PBEsol on r2SCAN geometries run on Mo_Hf substitutional defect in amorphous Hf41Si11N48, mean over sites (remark: not checked against measurements; a learned potential made the glass; the electronic state varies in some hops; sites were chosen for an easy hop of the host's atom) finished: barrier to hop into a neighbouring Hf vacancy = 1.74 eV